Computed values

ScAu2In, (110) film, about 7 Å thick
functional: AM05
work function: 3.96 eV

FeSi-type GaPt, (001) slab, slab thickness = 5.0 Å
functional: DFT-PBE
work function: 4.79 eV

Ta2Nb2BC (P-3m1), (10-10) surface, 5.4 Å film
functional: rev-vdW-DF2
work function: 4.05 eV

rock-salt ZrN (Fm-3m), (001) surface, 13.7 Å film
functional: revPBE
work function: 2.07 eV
measured: ZrN (Fm-3m): work function 3.9 eV

L10 CoPt, (110) slab, slab thickness = 3.8 Å
functional: rVV10
work function: 5.38 eV

PtNiGeSi (Pmm2), (110) surface, 9.5 Å film
functional: DFT-PBEsol
work function: 4.88 eV

Mn2SSe (P3m1), (11-20) surface, 8.0 Å film
functional: DFT-PBEsol
remark: not the ground state
work function: 4.67 eV

AlSi2Y2 (Immm), (100) slab, slab thickness = 6.1 Å
functional: DFT-PBEsol
work function: 3.37 eV

CoNi3Pd2 (Amm2), (010) slab, slab thickness = 3.7 Å
functional: DFT-r2SCAN
work function: 4.86 eV

CoGaHf (P-62m), (10-10) slab, slab thickness = 11.9 Å
functional: DFT-PBEsol
work function: 4.18 eV

CNNb2 (R-3m), (11-20) slab, slab thickness = 6.3 Å
functional: DFT-PBE
work function: 3.82 eV

N2NbTi (P-3m1), (10-10) slab, slab thickness = 5.0 Å
functional: AM05
work function: 3.62 eV